Relaxed structures from a DFT study of interstitial Ni at the perfect screw dislocation in GaAs (F-43m)

They can include metastable forms and reference structures, such as a clean host or a free molecule. Learned potentials proposed many of the starting structures, and made any amorphous part.

The defect in the dipole's cell (As288Ga288Ni), relaxed in r2SCAN:
577
Lattice="21.2493 -19.6576 2.0034 20.655 19.6576 -2.0062 0 0 16.0337" pbc="T T T"
Ga 30.104 10.233 -0.977
As 13.84 9.346 -0.752
As 27.776 9.458 -0.764
Ga 13.839 6.891 -0.677
As 25.466 6.179 -0.561
Ga 16.153 10.181 -0.598
Ga 23.122 10.264 -0.569
As 16.15 12.636 -0.567
Ga 25.428 13.563 -0.597
As 18.51 6.124 -0.502
Ga 20.819 6.967 -0.485
As 20.809 9.422 -0.53
As 23.113 12.72 -0.51
Ga 18.459 13.477 -0.476
Ga 18.54 3.672 -0.355
As 18.434 15.931 -0.334
Ga 20.735 16.785 -0.3
Ga 40.722 0.401 0.019
As 20.657 19.234 -0.036
Ga 5.787 0.483 0.112
As 25.69 -3.669 0.404
Ga 14.123 -2.955 0.384
As 5.686 2.922 0.385
Ga 35.978 3.618 0.43
Ga 28.001 -2.828 0.493
Ga 29.969 0.492 0.517
As 33.667 2.764 0.611
Ga 8.003 3.694 0.622
As 11.853 -3.882 0.694
As 8.009 6.159 0.737
As 30.406 -6.954 0.849
Ga 11.81 -6.297 0.772
Ga 31.281 6.954 0.896
As 10.336 9.395 0.987
As 31.288 9.413 0.977
As 9.458 -6.969 1.117
Ga 10.33 6.935 1.067
Ga 32.717 -6.155 1.199
As 28.939 6.242 1.204
Ga 12.668 10.166 1.21
As 32.704 -3.679 1.277
As 12.73 2.783 1.335
Ga 28.947 3.812 1.265
Ga 26.613 10.284 1.28
As 15.019 6.088 1.374
Ga 24.3 7.001 1.448
As 17.324 9.378 1.423
As 24.295 9.457 1.418
As 26.615 12.745 1.357
Ga 14.981 13.448 1.425
Ga 7.041 -2.765 1.526
Ga 15.034 3.631 1.525
As 21.989 6.158 1.528
Ga 17.333 6.922 1.478
Ga 19.636 10.218 1.475
As 19.625 12.673 1.522
Ga 21.934 13.516 1.519
As 4.739 -3.636 1.581
Ga 35.027 -2.926 1.579
As 26.658 2.898 1.59
As 10.716 -0.567 1.664
As 19.708 2.851 1.688
Ga 22.008 3.703 1.673
As 21.898 15.969 1.675
As 34.9 -0.478 1.911
Ga 12.952 0.369 1.923
Ga 26.583 0.431 1.941
As 17.499 -0.454 2.03
As 24.32 -0.402 2.015
Ga 2.28 0.439 2.001
Ga 19.788 0.404 1.98
Ga 37.221 0.376 2.005
As 6.959 -0.331 2.094
As 20.003 -16.807 2.289
Ga 22.306 -15.953 2.306
As 22.19 -3.696 2.299
Ga 17.569 -2.905 2.28
Ga 24.49 -2.843 2.341
As 22.281 -13.5 2.445
As 19.918 -6.99 2.446
As 15.269 -3.752 2.406
As 37.169 2.817 2.382
Ga 4.532 3.73 2.407
Ga 17.624 -12.741 2.49
Ga 24.593 -12.664 2.519
As 17.617 -10.284 2.543
Ga 19.93 -9.445 2.494
Ga 15.278 -6.206 2.54
Ga 22.228 -6.149 2.452
As 15.308 -13.577 2.589
As 24.591 -10.206 2.551
As 26.908 -6.909 2.614
As 29.26 -3.627 2.624
Ga 10.613 -2.913 2.614
Ga 26.905 -9.364 2.685
As 9.176 3.011 2.724
Ga 32.476 3.658 2.743
Ga 12.963 -9.477 2.756
As 12.967 -7.027 2.773
Ga 29.239 -6.1 2.791
As 32.474 6.119 2.833
Ga 29.965 0.654 3.046
Ga 30.11 10.254 3.033
Ga 9.077 0.607 3.07
As 11.524 6.104 3.139
As 33.922 -7.042 3.195
Ga 8.288 -6.097 3.185
Ga 11.526 3.638 3.233
Ga 31.569 -2.919 3.33
As 30.121 3.059 3.259
Ga 13.844 6.909 3.337
Ga 27.772 7.026 3.253
As 13.836 9.367 3.262
As 27.779 9.478 3.258
As 8.315 -3.627 3.361
As 25.463 6.193 3.447
Ga 16.153 10.187 3.411
Ga 23.12 10.255 3.44
As 16.147 12.643 3.442
Ga 25.425 13.553 3.402
As 18.505 6.113 3.508
Ga 20.817 6.958 3.524
As 20.807 9.414 3.479
As 23.112 12.711 3.497
Ga 18.457 13.483 3.534
As 36.223 -3.755 3.56
Ga 3.543 -2.831 3.644
As 16.222 2.811 3.593
Ga 25.478 3.738 3.57
Ga 38.523 -2.905 3.691
As 23.177 2.891 3.697
Ga 18.533 3.657 3.66
As 18.43 15.938 3.679
Ga 20.73 16.791 3.714
As 38.458 -0.453 3.944
As 27.871 -0.335 3.941
As 3.386 -0.393 3.987
As 20.943 -0.426 4.011
Ga 16.274 0.373 3.98
Ga 23.209 0.444 3.987
Ga 33.908 0.376 4.047
Ga 40.749 0.403 3.999
As 20.641 19.24 3.99
As 13.945 -0.481 4.077
Ga 5.654 0.44 4.074
As 23.478 -16.77 4.286
Ga 18.825 -15.997 4.326
As 18.734 -3.727 4.3
Ga 21.032 -2.875 4.273
As 31.675 -0.571 4.297
Ga 18.759 -6.18 4.445
As 25.688 -3.642 4.404
Ga 14.082 -2.925 4.394
As 5.708 2.907 4.395
Ga 35.989 3.639 4.45
As 18.799 -13.541 4.472
As 25.76 -13.475 4.53
Ga 21.111 -12.698 4.458
As 21.103 -10.241 4.5
Ga 23.417 -9.402 4.538
As 16.451 -7.019 4.53
As 23.408 -6.944 4.481
Ga 27.991 -2.777 4.468
Ga 14.145 -12.755 4.639
Ga 16.456 -9.473 4.565
Ga 25.723 -6.102 4.572
As 33.685 2.791 4.631
Ga 28.074 -12.657 4.702
As 14.144 -10.304 4.711
As 28.075 -10.205 4.71
As 11.747 -3.659 4.681
Ga 7.997 3.831 4.682
Ga 11.76 -6.143 4.773
As 7.987 6.252 4.76
Ga 30.402 -9.429 4.938
As 30.41 -6.974 4.854
Ga 31.281 6.957 4.901
As 10.338 9.407 4.995
As 31.288 9.415 4.982
As 9.451 -6.941 5.133
Ga 10.333 6.95 5.072
Ga 32.763 -6.301 5.188
As 28.946 6.216 5.226
Ga 12.669 10.168 5.244
As 32.806 -3.883 5.251
Ga 28.925 3.77 5.32
Ga 26.601 10.299 5.29
As 12.723 2.734 5.373
As 15.013 6.073 5.383
As 17.323 9.376 5.43
As 24.291 9.453 5.43
As 26.599 12.749 5.37
Ga 14.983 13.442 5.444
Ga 7.06 -2.808 5.5
Ga 15.031 3.609 5.543
As 21.988 6.158 5.54
Ga 17.328 6.917 5.487
Ga 24.297 6.996 5.463
Ga 19.637 10.218 5.482
As 19.629 12.675 5.528
Ga 21.94 13.521 5.526
As 4.745 -3.652 5.581
Ga 35.075 -2.957 5.579
As 26.632 2.935 5.593
Ga 9.041 0.555 5.676
As 19.717 2.852 5.7
Ga 22.019 3.704 5.685
As 21.91 15.976 5.679
As 35.138 -0.505 5.927
Ga 26.676 0.492 5.889
As 17.513 -0.457 5.989
As 6.831 -0.388 6.026
As 24.398 -0.383 6.007
Ga 2.279 0.439 6.048
Ga 19.799 0.404 5.977
Ga 37.381 0.377 6.012
Ga 12.855 0.33 6.138
As 20.006 -16.807 6.293
Ga 22.308 -15.96 6.31
As 22.204 -3.684 6.313
Ga 17.567 -2.905 6.28
As 15.267 -3.756 6.39
Ga 24.506 -2.828 6.353
As 37.196 2.813 6.383
Ga 4.529 3.728 6.389
As 22.285 -13.505 6.451
Ga 17.63 -12.731 6.502
Ga 24.596 -12.665 6.528
Ga 19.936 -9.437 6.506
As 19.926 -6.981 6.459
Ga 15.28 -6.209 6.537
Ga 22.236 -6.14 6.463
As 15.317 -13.562 6.608
As 17.623 -10.274 6.556
As 24.586 -10.211 6.558
As 26.897 -6.934 6.614
As 29.216 -3.666 6.594
Ga 12.962 -9.473 6.731
Ga 26.905 -9.391 6.686
As 12.961 -7.02 6.721
As 9.17 2.868 6.657
Ga 29.219 -6.125 6.786
Ga 10.611 -3.012 6.827
Ga 32.445 3.654 6.757
As 32.462 6.118 6.841
As 31.653 -0.596 6.855
Ga 30.107 10.246 7.042
Ga 31.555 -3.027 7.129
As 10.699 -0.587 7.086
As 11.508 6.101 7.142
As 33.922 -7.043 7.246
Ga 8.268 -6.102 7.206
Ga 11.48 3.639 7.209
Ga 27.763 7.052 7.246
As 30.108 2.947 7.27
Ga 13.839 6.89 7.344
As 13.84 9.344 7.273
As 27.772 9.491 7.259
As 8.272 -3.646 7.401
Ga 16.154 10.179 7.421
Ga 23.124 10.264 7.449
Ga 25.429 13.561 7.422
As 18.512 6.126 7.517
As 25.468 6.19 7.461
Ga 20.821 6.968 7.535
As 20.81 9.423 7.489
As 16.15 12.635 7.454
As 23.114 12.721 7.509
Ga 18.459 13.477 7.542
As 36.221 -3.763 7.59
Ga 3.559 -2.824 7.648
As 16.245 2.818 7.608
Ga 25.491 3.734 7.614
Ga 38.518 -2.91 7.71
As 23.189 2.89 7.715
Ga 18.543 3.674 7.666
As 18.435 15.931 7.689
Ga 20.735 16.785 7.72
Ga 33.805 0.328 7.85
As 38.459 -0.462 8.007
As 3.483 -0.381 8.004
As 20.97 -0.413 8.027
As 27.743 -0.41 7.964
Ga 16.432 0.383 7.982
Ga 23.277 0.442 8.004
Ga 40.737 0.402 8.036
As 20.655 19.234 7.988
As 14.19 -0.501 8.063
Ga 5.787 0.483 8.13
Ga 29.917 0.615 8.055
As 23.472 -16.768 8.299
Ga 18.838 -15.988 8.335
As 18.733 -3.715 8.308
Ga 21.038 -2.864 8.285
As 25.691 -3.662 8.414
Ga 14.125 -2.951 8.403
As 5.686 2.923 8.403
Ga 35.979 3.61 8.44
As 18.808 -13.536 8.479
As 25.762 -13.474 8.542
Ga 21.117 -12.696 8.464
As 21.106 -10.242 8.508
Ga 23.419 -9.404 8.548
As 16.444 -7.009 8.541
As 23.408 -6.95 8.49
Ga 18.757 -6.171 8.454
Ga 28.005 -2.833 8.495
Ga 14.134 -12.738 8.649
Ga 16.45 -9.466 8.574
Ga 25.721 -6.117 8.578
As 33.666 2.739 8.604
Ga 8.003 3.695 8.639
Ga 28.069 -12.636 8.746
As 14.127 -10.276 8.719
As 28.073 -10.188 8.735
As 11.856 -3.877 8.712
Ga 11.813 -6.291 8.79
As 8.008 6.16 8.754
Ga 30.406 -9.42 8.949
As 30.401 -6.958 8.858
Ga 31.296 6.974 8.913
As 10.333 9.399 9.003
As 31.296 9.428 8.994
As 9.461 -6.958 9.135
Ga 10.329 6.939 9.083
Ga 32.721 -6.185 9.188
As 32.724 -3.718 9.229
As 28.946 6.291 9.218
Ga 12.662 10.179 9.229
Ga 28.971 3.879 9.291
Ga 26.613 10.288 9.311
As 12.728 2.785 9.352
As 15.017 6.092 9.395
As 17.323 9.381 9.443
As 24.295 9.46 9.439
As 26.615 12.748 9.381
Ga 14.973 13.453 9.442
Ga 7.041 -2.765 9.544
Ga 15.032 3.635 9.543
As 21.991 6.16 9.548
Ga 17.332 6.925 9.496
Ga 24.301 7.005 9.471
Ga 19.635 10.22 9.493
As 19.623 12.674 9.541
Ga 21.933 13.517 9.538
As 4.739 -3.637 9.6
Ga 35.038 -2.927 9.581
As 26.699 2.932 9.613
As 10.713 -0.566 9.68
As 19.715 2.853 9.707
Ga 22.016 3.705 9.695
As 21.897 15.969 9.695
As 34.907 -0.484 9.905
Ga 12.947 0.371 9.94
Ga 2.278 0.438 10.022
Ga 19.803 0.406 10.004
Ga 37.227 0.371 10.006
Ga 26.758 0.478 10.003
As 17.51 -0.45 10.051
As 24.456 -0.378 10.067
As 6.957 -0.331 10.113
As 20.006 -16.806 10.307
Ga 22.308 -15.953 10.324
As 22.22 -3.68 10.32
Ga 17.575 -2.901 10.299
As 15.274 -3.747 10.424
Ga 24.531 -2.83 10.374
As 37.163 2.812 10.397
Ga 4.532 3.73 10.425
As 22.281 -13.5 10.462
Ga 17.626 -12.741 10.506
Ga 24.592 -12.665 10.537
Ga 19.935 -9.44 10.511
As 19.929 -6.982 10.464
Ga 22.241 -6.137 10.471
Ga 30.254 0.719 10.521
As 15.309 -13.581 10.602
As 17.621 -10.281 10.56
As 24.588 -10.208 10.568
As 26.901 -6.917 10.628
Ga 15.283 -6.2 10.558
As 29.231 -3.65 10.628
Ga 10.613 -2.911 10.631
Ga 26.901 -9.37 10.701
As 9.175 3.013 10.742
Ga 32.501 3.667 10.743
Ga 12.971 -9.467 10.774
As 12.972 -7.019 10.79
Ga 29.227 -6.114 10.802
As 32.487 6.125 10.844
Ga 9.076 0.608 11.087
Ga 30.112 10.252 11.054
As 33.91 -7.026 11.216
Ga 8.289 -6.095 11.205
Ga 31.552 -2.972 11.226
As 30.159 3.038 11.225
As 11.522 6.108 11.156
Ga 11.524 3.641 11.25
Ga 27.783 7.011 11.291
As 13.83 9.38 11.283
As 27.784 9.467 11.285
As 8.315 -3.625 11.379
Ga 13.84 6.919 11.355
Ga 16.149 10.193 11.428
Ga 25.424 13.553 11.424
As 18.504 6.115 11.524
As 25.468 6.193 11.468
Ga 20.814 6.96 11.541
As 20.806 9.416 11.496
Ga 23.119 10.256 11.459
As 16.139 12.65 11.461
As 23.111 12.711 11.515
As 36.208 -3.75 11.58
As 16.22 2.811 11.607
Ga 25.491 3.739 11.593
Ga 18.451 13.486 11.551
Ga 38.51 -2.904 11.709
Ga 3.542 -2.832 11.664
As 23.19 2.89 11.715
Ga 18.53 3.659 11.673
As 18.42 15.941 11.698
Ga 20.722 16.792 11.732
As 31.697 -0.609 11.867
As 38.436 -0.453 11.967
As 3.385 -0.393 12.007
As 20.977 -0.422 12.026
Ga 16.268 0.373 11.991
Ga 23.258 0.441 12.007
Ga 40.733 0.401 12.02
As 20.631 19.24 12.008
As 13.94 -0.481 12.091
As 28.143 -0.317 12.097
Ga 5.652 0.44 12.093
Ga 33.897 0.372 12.062
As 23.478 -16.771 12.304
Ga 18.82 -15.999 12.342
As 18.744 -3.724 12.316
Ga 21.045 -2.871 12.29
As 25.728 -3.634 12.431
Ga 14.08 -2.925 12.409
As 5.708 2.908 12.413
As 18.798 -13.542 12.49
As 25.76 -13.475 12.547
Ga 21.111 -12.697 12.475
As 21.105 -10.239 12.518
As 16.456 -7.016 12.547
As 23.417 -6.939 12.5
Ga 18.765 -6.177 12.461
Ga 28.05 -2.769 12.53
Ga 35.976 3.628 12.47
Ga 16.461 -9.47 12.581
Ga 23.42 -9.398 12.556
Ga 25.734 -6.095 12.593
Ga 14.155 -12.75 12.654
Ga 28.074 -12.655 12.719
As 14.15 -10.3 12.727
As 28.075 -10.204 12.727
As 11.745 -3.659 12.698
As 33.668 2.783 12.651
Ga 7.997 3.833 12.7
Ga 11.76 -6.144 12.791
As 7.987 6.255 12.777
As 30.405 -6.966 12.871
Ga 31.281 6.935 12.919
Ga 30.401 -9.421 12.955
As 10.336 9.414 13.013
As 31.286 9.397 12.998
Ga 10.333 6.956 13.089
As 9.451 -6.942 13.152
Ga 32.749 -6.252 13.206
As 28.966 6.132 13.24
As 32.757 -3.827 13.251
Ga 12.661 10.194 13.262
Ga 26.603 10.291 13.312
Ni 30.189 -0.026 13.415
As 12.721 2.734 13.389
Ga 28.959 3.652 13.365
As 15.012 6.074 13.397
As 17.321 9.377 13.445
As 24.291 9.451 13.447
As 26.599 12.743 13.389
Ga 7.06 -2.808 13.518
Ga 17.326 6.918 13.503
Ga 24.296 6.994 13.48
Ga 19.635 10.219 13.498
As 19.627 12.676 13.543
Ga 14.974 13.454 13.463
Ga 21.938 13.521 13.542
As 4.745 -3.652 13.6
Ga 35.04 -2.946 13.593
As 26.634 2.909 13.614
Ga 15.028 3.609 13.557
As 21.986 6.158 13.553
Ga 9.041 0.555 13.693
As 19.712 2.851 13.709
Ga 22.014 3.705 13.694
As 21.909 15.977 13.694
Ga 26.723 0.469 13.938
As 17.505 -0.46 13.993
As 35.076 -0.5 13.975
As 6.832 -0.388 14.043
As 24.427 -0.392 14.036
Ga 19.788 0.402 13.972
Ga 37.335 0.367 14.036
Ga 2.272 0.439 14.065
Ga 12.852 0.329 14.153
As 20 -16.809 14.311
Ga 22.303 -15.961 14.326
As 22.211 -3.686 14.33
Ga 17.564 -2.908 14.291
As 15.264 -3.76 14.404
Ga 24.518 -2.838 14.37
As 37.184 2.808 14.404
Ga 4.528 3.728 14.406
As 22.283 -13.506 14.468
Ga 17.627 -12.735 14.52
Ga 24.594 -12.666 14.545
Ga 19.935 -9.439 14.523
As 19.927 -6.983 14.477
Ga 22.238 -6.141 14.481
As 15.313 -13.57 14.625
As 17.622 -10.278 14.574
As 24.586 -10.212 14.575
As 26.899 -6.935 14.635
Ga 15.277 -6.214 14.552
As 29.231 -3.672 14.641
Ga 12.959 -9.482 14.748
Ga 26.905 -9.391 14.703
As 12.958 -7.027 14.737
As 9.171 2.869 14.673
Ga 29.221 -6.124 14.813
Ga 10.61 -3.013 14.844
Ga 32.408 3.619 14.794
As 32.451 6.092 14.862
As 10.697 -0.588 15.104
As 31.596 -0.557 15.134
Ga 8.267 -6.105 15.224
Ga 31.556 -2.976 15.181
Ga 11.481 3.639 15.225
As 11.508 6.101 15.158
As 33.905 -7.009 15.269
As 30.114 2.778 15.339
Ga 27.776 7.007 15.253
As 8.272 -3.649 15.418
As 36.2 -3.751 15.606
As 16.243 2.815 15.621
Ga 25.48 3.724 15.629
Ga 38.502 -2.906 15.729
Ga 3.558 -2.822 15.664
As 23.174 2.886 15.721
Ga 33.76 0.357 15.93
As 38.439 -0.459 16.027
As 3.483 -0.38 16.018
As 20.929 -0.422 16.022
As 27.765 -0.408 16.042
Ga 16.429 0.38 15.991
Ga 23.222 0.437 15.986
As 14.189 -0.505 16.076
As 23.47 -16.768 16.315
As 18.722 -3.722 16.321
Ga 21.024 -2.871 16.292
Ga 18.829 -15.993 16.353
As 18.804 -13.54 16.497
Ga 21.114 -12.699 16.481
As 21.104 -10.245 16.525
As 23.406 -6.954 16.509
Ga 18.75 -6.178 16.468
As 25.762 -13.474 16.558
Ga 16.443 -9.474 16.591
Ga 23.417 -9.407 16.565
As 16.437 -7.016 16.557
Ga 25.72 -6.121 16.598
Ga 14.123 -12.754 16.667
As 14.12 -10.288 16.736
Ga 28.07 -12.634 16.764
As 28.075 -10.186 16.753
Ga 30.409 -9.416 16.971
